orthorhombic SnAg3, [010], [001] shear strain component = +1.5% by PET-OMAD-S (machine-learned potential) => energy relative to the unstrained structure 0.097 meV atom⁻¹, shearing stress 0.248 GPa
In2CuNi [P-6m2] by PET-OMat-S (machine-learned potential) => E_f 0.14 eV/atom
Al3Mn [P4_2/mnm] by r²SCAN => net magnetic moment μ 0.25 μB/atom
Pd12V2TiTa [I4/mmm] by PBEsol => mass density 11.53 g/cm³, average nearest-neighbor distance 2.729 angstrom, lattice constant a 5.472 angstrom, unit-cell parameter c 15.47 angstrom, average Ta-site bond length (12 nearest neighbors) 2.734 angstrom
alpha-SnS, (001)-plane biaxial strain: -0.8% by PBEsol (remark: doubtful: it relaxed to a cell whose proportions differ from the given one's by over 8%) => mh* (harmonic average over directions) 0.233 m0, energy relative to the unstrained structure 0.561 meV atom⁻¹, mean in-plane stress (negative in compression) -0.446 GPa [expt.: unstrained SnS (orthorhombic, Pnma): hole mass 0.95 m_e (density-of-states)]
wolframite TaInO4, (010)-plane biaxial strain: +1% by PBEsol => optical transition energy (median) 7.109 eV, energy relative to the unstrained structure 1.939 meV atom⁻¹, mean in-plane stress (negative in compression) 2.805 GPa
TaVAl6 [Cmmm], -2% biaxial strain in the (010) plane by PBEsol => average DOS within approximately ±0.4 eV of the Fermi level 0.237 states/eV per atom, energy relative to the unstrained structure 13.59 meV atom⁻¹, mean in-plane stress (negative in compression) -7.461 GPa
PtZr3Hf3Sb2 [P-62m] by PET-OMat-S (machine-learned potential) (remark: without LO-TO splitting) => maximum zone-center phonon frequency (no LO-TO splitting) 191 cm^-1
Hg2ZrSb [I-4m2] by HSE06 => average volume per atom 22.2 Å³ per atom
Ni3Fe7 [C2/m] by MACE-MPA-0 (machine-learned potential) => polycrystalline shear modulus in the Voigt-Reuss-Hill approximation 50.85 GPa, aggregate Young's modulus Y (VRH) 136.5 GPa, isotropic Poisson ratio (VRH) 0.342, longitudinal sound velocity vl (polycrystalline) 5.104 km/s, S-wave velocity of the polycrystalline material 2.500 km/s, Debye temperature (elastic) 369.6 K [expt.: Fe0.7Ni0.3 (alloy, fcc, Fm-3m): longitudinal speed of sound 4.65 km/s (polycrystal, 298 K, austenitic, 30% Ni, ultrasonic), transverse speed of sound 2.69 km/s (polycrystal, 298 K, austenitic, 30% Ni, ultrasonic)]
3R β-CuCNS, (10-10)-plane biaxial strain: -3% by HSEsol => theoretical VBM–CBM gap 3.16 eV [expt.: CuCNS (β, R3m): optical gap 3.6 eV (p-type, absorption edge at 345 nm, diffuse reflectance)]
CrW2Se4Te2 [P3m1], (0001)-plane biaxial strain: -0.75% by r²SCAN+rVV10 => lattice constant a 3.326 angstrom, unit-cell parameter c 20.85 angstrom, mass density 8.236 g/cm³, average nearest-neighbor distance 2.555 angstrom, shortest bond length from Cr to its first coordination sphere 2.589 angstrom, distance from Cr to its farthest first-shell neighbor 2.589 angstrom
tetragonal TiCaO3, (001) biaxial strain, ε∥ = -4.5%, ε⊥ = 0 by r²SCAN => energy relative to the unstrained structure 67.52 meV atom⁻¹, mean in-plane stress (negative in compression) -23.22 GPa
Fe3As [Pm-3n] by revTPSS => net magnetic moment μ 1.82 μB/atom
Mg2Y6N [Fm-3m] by HSE06 => average volume per atom 26.9 Å³ per atom
fcc Rh, (110)-plane biaxial strain: +1% by r²SCAN => mass density 12.28 g/cm³, average nearest-neighbor distance 2.672 angstrom, shortest bond length from Rh to its first coordination sphere 2.672 angstrom, distance from Rh to its farthest first-shell neighbor 2.714 angstrom, lattice strain perpendicular to the (110) planes -0.558 % [expt.: unstrained Rh (Fm-3m): density 12.42 g/cm³ (initial density of shock-test samples)]
In3NiAg4 [P2/m], (100) biaxial strain, ε∥ = +3%, ε⊥ = 0 by r²SCAN => average DOS within approximately ±0.2 eV of the Fermi level 0.344 states/eV per atom
SnMoS2Se2 [Pm], at 4 GPa by SCAN+rVV10 (remark: doubtful: the average over energy may be far from the value at the Fermi level itself, and can even change the other way) => average DOS within approximately ±0.2 eV of the Fermi level 0.326 states/eV per atom
MnTl2F6 [P-3m1] by PBEsol+SOC => theoretical VBM–CBM gap 2.01 eV
PtCrF6 [P-31c] by PBEsol => E_f -1.80 eV/atom
TiLa3Sb5 [P6_3/mcm] by PBEsol+DMFT => maximum PM-phase persistent d-shell moment 0.139 μ_B, maximum equal-time d-shell moment 1.617 μ_B, mass enhancement m*/m 1.057
MoV4Si3 [I4/mcm] by PBEsol => E_f -0.59 eV/atom
Al2CaTe4 [I422], (110) biaxial strain, ε∥ = +3%, ε⊥ = 0 by r²SCAN => mh* (harmonic average over directions) 0.552 m0, energy relative to the unstrained structure 13.26 meV atom⁻¹, mean in-plane stress (negative in compression) 2.082 GPa
Ga5FeY [P4/mmm] by PBEsol => average volume per atom 16.7 Å³ per atom